[r²SCAN] ScAgCaF₆ in P4₂nm: per-axis rms displacement of Ag atoms from equilibrium at 298 K = 0.153 Å, per-axis rms displacement of Ca atoms from equilibrium at 298 K = 0.115 Å, per-axis rms displacement of Sc atoms from equilibrium at 298 K = 0.105 Å, per-axis rms displacement of F atoms from equilibrium at 298 K = 0.160 Å
[r²SCAN] Sn₄RuMg in I4/mcm: per-axis rms displacement of Mg atoms from equilibrium at 298 K = 0.101 Å, per-axis rms displacement of Ru atoms from equilibrium at 298 K = 0.070 Å, per-axis rms displacement of Sn atoms from equilibrium at 298 K = 0.084 Å
[r²SCAN] columbite-type zinc metavanadate: per-axis rms displacement of Zn atoms from equilibrium at 298 K = 0.084 Å, per-axis rms displacement of V atoms from equilibrium at 298 K = 0.065 Å, per-axis rms displacement of O atoms from equilibrium at 298 K = 0.079 Å
[r²SCAN] cesium persulfate in P2₁/c: per-axis rms displacement of Cs atoms from equilibrium at 298 K = 0.176 Å, per-axis rms displacement of S atoms from equilibrium at 298 K = 0.158 Å, per-axis rms displacement of O atoms from equilibrium at 298 K = 0.200 Å
[r²SCAN] MgLu₂S₄ thiospinel: per-axis rms displacement of Lu atoms from equilibrium at 298 K = 0.092 Å, per-axis rms displacement of Mg atoms from equilibrium at 298 K = 0.100 Å, per-axis rms displacement of S atoms from equilibrium at 298 K = 0.092 Å
[r²SCAN] In₂MgN₂ in R-3m: per-axis rms displacement of Mg atoms from equilibrium at 298 K = 0.088 Å, per-axis rms displacement of In atoms from equilibrium at 298 K = 0.070 Å, per-axis rms displacement of N atoms from equilibrium at 298 K = 0.075 Å
[r²SCAN] SrCuO₄ in P-1: per-axis rms displacement of Sr atoms from equilibrium at 298 K = 0.098 Å, per-axis rms displacement of Cu atoms from equilibrium at 298 K = 0.092 Å, per-axis rms displacement of O atoms from equilibrium at 298 K = 0.113 Å
[r²SCAN+U] V₄Cu₃YO₁₂ in C2/m: per-axis rms displacement of Y atoms from equilibrium at 298 K = 0.081 Å, per-axis rms displacement of Cu atoms from equilibrium at 298 K = 0.069 Å, per-axis rms displacement of V atoms from equilibrium at 298 K = 0.059 Å, per-axis rms displacement of O atoms from equilibrium at 298 K = 0.073 Å